Simulation summary

fcc Cu (perfect crystal), stretched perpendicular to the (55-1) plane at 0 K, zero lateral and shear strain, smallest unit cell, which cannot slip, positive values tensile
functional: r²SCAN
normal stress at 0% strain: 0.1 GPa
normal stress at 3% strain: 6.3 GPa
normal stress at 6% strain: 11.3 GPa
normal stress at 9% strain: 15.1 GPa
normal stress at 12% strain: 17.9 GPa
normal stress at 15% strain: 19.5 GPa

substitutional Pb at the Σ9 (221)[1-10] symmetric tilt grain boundary of fcc Al, boundary area 0.48 nm² per lead atom, laterally clamped tension normal to the boundary at 0 K, bicrystal with 80 sites, least width 5.6 Å, boundary spacing 14 Å, clean bicrystal length as gauge length, tension counted positive
functional: r²SCAN
remark: not fully relaxed; a rearranged structure's, as it has already given way in part
normal stress at 21% strain: 3.5 GPa

Σ11 (113)[1-10] symmetric tilt grain boundary in fcc Ir, loading along the GB normal at 0 K, no Poisson relaxation, 22-site bicrystal cell, narrowest dimension 2.7 Å, GB separation 13 Å, cutoff 450 eV, strain from clean bicrystal length L$_0$, σ > 0 in tension
functional: GGA-PBEsol
normal stress at 18% strain: 28.8 GPa

Zr substituting for Ni at the Σ5 (210)[001] symmetric tilt grain boundary in CsCl-type NiAl, boundary area 0.37 nm² per zirconium atom, laterally clamped tension normal to the boundary at 0 K, bicrystal with 88 sites, least width 5.7 Å, boundary spacing 14 Å, clean bicrystal length as gauge length, tension counted positive
functional: r²SCAN
remark: not fully relaxed; a rearranged structure's, as it has already given way in part
normal stress at 18% strain: 8.2 GPa
normal stress at 21% strain: 8.2 GPa
normal stress at 30% strain: 8.0 GPa

fcc Ag (perfect crystal), stretched perpendicular to the (111) plane at 0 K, zero lateral and shear strain, smallest unit cell, which cannot slip, positive values tensile
functional: GGA-PBEsol
normal stress at 30% strain: 13.4 GPa

interstitially B-doped Σ3 (111)[1-10] symmetric tilt GB in bcc W, boundary area 0.17 nm² per boron atom, laterally clamped tension normal to the boundary at 0 K, bicrystal with 30 sites, least width 4.5 Å, boundary spacing 14 Å, clean bicrystal length as gauge length, tension counted positive
functional: GGA-PBEsol
remark: not fully relaxed
normal stress at 24% strain: 27.2 GPa